r²SCAN+rVV10 predicts that HgC3NH4Cl2 in P-1 has a mean Bader basin volume (N) of 14.1 Å³, a mean Bader basin volume (H) of 6.2 Å³, a mean Bader basin volume (Hg) of 21.2 Å³, a mean Bader basin volume (C) of 9.4 Å³ and a mean Bader basin volume (Cl) of 30.1 Å³.

r²SCAN+rVV10 gives SnMgAg₂Se₄ in I4̄2m a field gradient Vzz (Ag) of -3.61 ×10²¹ V/m², a field gradient's asymmetry (Ag) of 0.00, a field gradient Vzz (Mg) of 0.51 ×10²¹ V/m², a field gradient's asymmetry (Mg) of 0.00, a quadrupole coupling size (Mg) of 2.47 MHz and a highest NQR line (Mg) of 0.741 MHz.

r2SCAN predicts that AlPdY₂ in P4/mmm has a nearest neighbours (Y–Al) of 3.09 Å and a nearest neighbours (Y–Pd) of 3.09 Å.

r²SCAN+rVV10 predicts that ytterbium oxybromide (YbOBr) in P4/nmm has an electron density of states mass of 6.3 m_e, an effective density of conduction states at 300 K of 3.9e+20 per cm³, a distance to the next conduction band of its spin of 0.00 eV, a distance to the conduction bottom of the other spin of 4.36 eV, a hole mass of 2.3 m_e and a hole density of states mass of 2.4 m_e.

r²SCAN+rVV10 gives GeSiF₆ in Fmmm a mean Bader charge (Ge) of 1.63 e, a mean Bader charge (Si) of 3.41 e and a mean Bader charge (F) of -0.84 e.

r2SCAN gives ZnAuPdNb in P4mm (remark: metallic, and in good metals electrons carry most of the heat) a bulk over shear modulus of 2.81, a longitudinal sound speed of 4.54 km/s, a transverse sound speed of 2.23 km/s, a mean sound speed of 2.51 km/s, a Debye temperature of 298 K and a minimum lattice thermal conductivity of 0.80 W/(m K).

r²SCAN+U predicts that NiTl₂Li₂F₆ in R3̄m has a largest spin moment within a sphere of 1.76 μB.

r2SCAN predicts that PuNaSiS₄ in P1̄ has a site moments (Pu) of 4.75 μB.

HSE06 predicts that Ca5Bi3F in I4/mcm has a theoretical least direct gap of 0.42 eV and a theoretical band gap with spin-orbit coupling of 0.00 eV.

r2SCAN predicts that Au₃Ba₆O in Cmc2₁ has a volume of 39.6 Å³ per atom.

r2SCAN predicts that Al₃Ga₄Zn₄ in P1̄ has a permittivity at 633 nm (ε1) of -35 and a permittivity at 633 nm (ε2) of 35.

r2SCAN gives WTi₇N₈ in Fm3̄m a wavelength (dip in reflectance) of 400 nm and a reflectance (dip in reflectance) of 16 %.

r²SCAN+rVV10 shifted to the HSE06 gap gives SnBiNa₂Br₈ in P2/m a theoretical onset above band gap of 0.08 eV, an onset of direct absorption at 10 per μm of 0.84 eV, a direct absorption at 589 nm of 1.0 per μm and an efficiency of an ideal solar cell 0.5 μm thick by direct absorption of 10.0 %.

r2SCAN predicts that Rh₄Si₃Sb in Pm has an electrons per atom (filled shells, Sb 5p) of 3.1 and a band centre from the Fermi level (filled shells, Sb 5p) of -4.35 eV.

r2SCAN gives Zn₃Cu₈Sr₃ in Immm a states at the Fermi level of 0.39 per eV per atom.

r²SCAN+rVV10 gives PtN2Se2 in C2/m a volume of 22.0 Å³ per atom.

r2SCAN gives CaScGaS4 in Imma an electrons per atom (filled shells, Sc 3d) of 1.6, an electrons per atom (filled shells, Ga 4s) of 0.9, a band centre from the valence band top (filled shells, Ga 4s) of -7.73 eV, an electrons per atom (filled shells, Ga 4p) of 1.6, an electrons per atom (filled shells, S 3p) of 4.9 and a band centre from the valence band top (filled shells, S 3p) of -2.11 eV.

r2SCAN predicts that ZnGa14Sn in P4/mmm has an energy of formation of 0.16 eV per atom.

r²SCAN+rVV10 predicts that Rb3K2US6 in C2/m has an energy of formation of -1.38 eV per atom.

r2SCAN gives BiZr₄SbAs₂ in P6̄m2 a theoretical band gap with spin-orbit coupling of 0.00 eV.

HSE06 predicts that CoIn2GeO6 in R3 has a theoretical band gap of 2.57 eV.

r²SCAN+rVV10 gives NpPb₂Li₂O₆ in P3̄ a nearest neighbours (Li–O) of 1.95 Å, a nearest neighbours (Np–O) of 2.06 Å and a nearest neighbours (Pb–O) of 2.21 Å.

r2SCAN predicts that BiSnLa₆ in P4/mmm has a shear modulus of 23.6 GPa, a Young's modulus of 60.3 GPa, a Poisson ratio of 0.28, a density of 7.46 g/cm³, a hydrostatic bulk modulus of 44.9 GPa and a universal anisotropy index of 0.44.

r2SCAN predicts that LiAlSi₂O₆·H₂O in P1 has a mean Bader basin volume (Li) of 3.1 Å³, a mean Bader basin volume (Al) of 3.5 Å³, a mean Bader basin volume (H) of 2.4 Å³, a mean Bader basin volume (Si) of 2.7 Å³ and a mean Bader basin volume (O) of 18.5 Å³.